interstitial F at the B20 CoSi(001)/Ti-terminated TiN(111) interface, Γ = 1/1.15 atoms/nm², 6:15 interface supercell, twisted by 0°, TiN lattice strained 1.5% and -2.4% by DFT (PBEsol) (remark: not checked against measurements; an idealized interface, with no sites tried inside the TiN; the interface was relaxed in a higher electronic state) → interstitial segregation energy from bulk CoSi at the lowest-energy segregation site (negative if exothermic) -4.92 eV